Calculations on a C-for-Sb substitution in Ga4SbAs3 in P-43m with r2SCAN+rVV10 with HSE06 band edges yield a (0/1-) level relative to the valence band maximum of 0.03 eV and a (0/1-) level's depth below the conduction band minimum of 0.80 eV.
With r2SCAN+rVV10, we obtain for a C6H8MnO4(11-1) slab in C2/c (top layer H, then H and MnHO, from the bulk band edges) a CBM depth below vacuum of 1.9 eV.
With r2SCAN with HSE06 band edges, we obtain for a B-for-Ga substitution in monoclinic gallium(III) oxide (4i position, fractional coordinates 0.09, 0, 0.29) a 0–0 transition energy for electron capture starting from charge state +1 of 3.07 eV, a lattice relaxation energy for electron capture by the +1 charge state of 1.30 eV, a mean phonon energy ħω for electron capture at q = +1 of 69 meV, a Huang–Rhys factor (lower bound) for electron capture in the +1 charge state of 18.8, a classical CC-diagram barrier to nonradiative electron trapping by a defect of charge +1 of 0.61 eV and a PL peak position for radiative electron capture by the +1 charge state of 1.77 eV.
With DFT-r2SCAN, we obtain for the (010) facet of švenekite (calcium dihydrogen arsenate) (top layer a half layer of H, then H and O) an outward relaxation of surface H atoms relative to the slab center of -0.33 Å.
With r2SCAN+rVV10, we obtain for a C15H16AgN3O3S(010) slab in P-1 (top layer H (out of 3 H), then H, a half layer of C, C, 2 H, H, C, 2 H (out of 3 H) and C, from the bulk band edges) a CBM depth below vacuum of 1.5 eV.
With r2SCAN with HSE06 band edges, we obtain for a Si-for-Zr substitution in HZO (HfZrO4) in Cmmm (remark: further charges may be stable) a 0–0 transition energy for electron capture starting from charge state +1 of 4.30 eV, a lattice relaxation energy for electron capture by the +1 charge state of 1.30 eV, a mean phonon energy ħω for electron capture at q = +1 of 55 meV, a Huang–Rhys factor (lower bound) for electron capture in the +1 charge state of 23.6, a classical CC-diagram barrier to nonradiative electron trapping by a defect of charge +1 of 1.74 eV and a PL peak position for radiative electron capture by the +1 charge state of 3.01 eV.
Calculations on a Cu2Fe2Ge4O13(100) slab in P21/m (top layer O, then a half layer of Ge, 2 O, a half layer of Ge, a half layer of Ge and Ge, from the bulk band edges) with DFT-HSE06 yield an ionization energy of 8.6 eV.
With DFT-r2SCAN, we obtain for a TiRuRhGa(111) slab in F-43m (top layer a half layer of Ti, then Rh) a WF of 3.4 eV.
Calculations on a P vacancy defect in chalcopyrite BeSiP2 with DFT-HSE06 yield a (1+/0) level relative to the valence band maximum of 1.10 eV, a (1+/0) level's depth below the conduction band minimum of 0.77 eV, a (0/1-) level relative to the valence band maximum of 1.74 eV and a (0/1-) level's depth below the conduction band minimum of 0.13 eV.
Calculations on a Ba2YCu5S6(100) slab in C2/m (top layer Ba, then S) with DFT-r2SCAN yield an offset of occupied surface levels above the VB edge of 0.14 eV and a direction-averaged surface stress (tensile positive) of -1.1 N/m.
With DFT-r2SCAN, we obtain for a KCdZn2(BO3)2F(11-20) slab in P-31c (top layer O, then O) an outward relaxation of surface O atoms relative to the slab center of -0.78 Å.
Calculations on a 3R-calcium digermanide(10-14) slab (top layer Ge, then Ca) with DFT-r2SCAN yield a WF of 3.4 eV.